## gas-phase dissociation YEt2(OH) → YEt(OH) + C2H5
ωB97M-V//ωB97X-D3(BJ) results
remark: not checked against measurements
BDE(0 K): 2.76 eV

## gas-phase dissociation YH(NMe2)2 → YH(NMe2) + NMe2
r2SCAN-D4//ωB97X-D3(BJ) results
remark: not checked against measurements
BDE(0 K): 3.48 eV

## gas-phase dissociation NbF5(SMe2) → NbF5 + Me2S
B2GP-PLYP-D3(BJ)//ωB97X-D3(BJ) results
remark: not checked against measurements
BDE(0 K): 0.98 eV

## the gas-phase dissociation GeF(hmds) → Ge(hmds) + F, hmds: bis(trimethylsilyl)amido
r2SCAN-D4//ωB97X-D3(BJ) results
remark: not checked against measurements
BDE(0 K): 5.54 eV

## gas-phase dissociation Mg(EtCp)(OH) → Mg(EtCp) + OH
ωB97M-V//ωB97X-D3(BJ) results
remark: not checked against measurements
BDE(0 K): 4.73 eV

## the gas-phase dissociation Fe(CO)3(OH2) → Fe(CO)3 + H2O
CCSD(T)//ωB97X-D3(BJ) results
remark: not checked against measurements; some of this molecule's thresholds have a large triples correction; spin-contaminated
BDE(0 K): 0.89 eV

## the gas-phase dissociation Mg(EtCp)(OH) → Mg(OH) + EtCp
CCSD(T)//ωB97X-D3(BJ) results
remark: not checked against measurements
BDE(0 K): 3.52 eV

## removal of NH2 from gaseous Mn(NH2)(CO)3 to leave Mn(CO)3
ωB97M-V//ωB97X-D3(BJ) results
remark: not checked against measurements; unsure, as CCSD(T) disagrees; the double hybrid and the other functionals disagree
BDE(0 K): 3.29 eV

## isolated-molecule dissociation PtF(acac) → PtF + acac, acac: acetylacetonato
B2GP-PLYP-D3(BJ)//ωB97X-D3(BJ) results
remark: not checked against measurements
BDE(0 K): 3.94 eV

## dissociation of hexafluoroacetylacetonate from Ni(OH)(hfac) in the gas phase, hfac: hexafluoroacetylacetonato
r2SCAN-D4//ωB97X-D3(BJ) results
remark: not checked against measurements
BDE(0 K): 4.61 eV

## reaction Pd(CO)$_3$(g) → Pd(CO)$_2$(g) + CO(g)
CCSD(T)//ωB97X-D3(BJ) results
remark: not checked against measurements
BDE(0 K): 0.66 eV

## the gas-phase dissociation SeMe(OtBu) → Se(OtBu) + CH3
PBE0-D3(BJ)//ωB97X-D3(BJ) results
remark: not checked against measurements
BDE(0 K): 2.48 eV